## Zr2O2SeS [P21]
DFT-HSE06 results
theoretical bandgap energy: 3.17 eV

## Ni$_2$SiP$_5$ [C2/m], interstitial He (He$_{\mathrm{i}}$)
DFT-r2SCAN results
binding energy of a single interstitial He atom: -0.19 eV
ΔV$_{rel}$(He_i): 0.9 Å3
net cell magnetic moment change ΔM for one added He atom: 0.00 μB